Task: estimate the r²SCAN+rVV10 result for half-Heusler MgNiSb [#216].
Answer: volume per atom 18.1 Å3/atom

Task: estimate the DFT (PBEsol) result for RbAu3Si [#160].
Answer: volume per atom 22.7 Å3/atom

Task: estimate the r²SCAN+SOC result for In2Ga2N3Sb [#6].
Answer: volume per atom 17.0 Å3/atom

Q: What does DFT (PBEsol) give for SrCa2O3 [P-3m1] (at 12 GPa)?
A: The volume per atom is 13.4 Å3/atom.